SCAN+rVV10 run on Ta2NbVN4 [#187], B_N (next to 3 Ta and 3 V), site fraction 1/16 (remark: doubtful: the moment doesn't fit the electron count, so bands are partly filled on this k-mesh) finished: M_tot per cell = 0.567 μ_B, largest atomic spin magnetic moment = 0.117 μ_B
r2SCAN run on (11-20) CsTlTe surface [#156], thickness t = 12.4 Å finished: IP = 3.8 eV
HSE06 run on (1 0 0) potassium tin tribromide surface [#63], thickness t = 6.4 Å finished: electron affinity χ = 2.7 eV
HSE12s run on (11-20) CsYSnCl6 surface [#149], thickness t = 7.2 Å finished: electron affinity χ = 2.4 eV
vdW-DF-cx run on alpha-tin [#227], Rh_Sn, site fraction 1/32 finished: DOS near E_F (about ±0.4 eV) = 0.243 states/eV per atom
r2SCAN run on RbScS2 [R-3m], (11-20) surface, 11.4 Å film finished: computed VBM–CBM gap = 2.2 eV
WC run on ordered In0.75Al0.25N [#25], V_Al[0], vs. pure elements, 32 atoms/cell (remark: doubtful: it includes the strain energy of another functional's geometry) finished: defect formation energy = 9.1 eV
r2SCAN+SOC run on (1 0 1) BaMgAu surface [#129], thickness t = 15.9 Å finished: surface formation energy = 0.7 J/m2
PBEsol run on YAgS2 [#10] finished: formation energy from the elements = -1.4 eV per atom
PBEsol run on V2AgO6 [P-1], (100) surface, 3.5 Å film finished: vacuum work function = 6.3 eV
PBEsol run on (10-10) YAgAl4Ge2 surface [#166], thickness t = 6.1 Å finished: vacuum work function = 4.1 eV
PBEsol run on Ca3Mg3In2Ga, thin (10-10)-oriented layer, thickness ≈ 14 Å, indices referred to the ordered cell, Sr substituted for the outermost Ca finished: mean nearest-neighbor separation = 3.007 Å, thickness t measured between outermost atomic centres = 12.78 Å, nearest-neighbour distance from a substitution site to the rest of the slab = 3.318 Å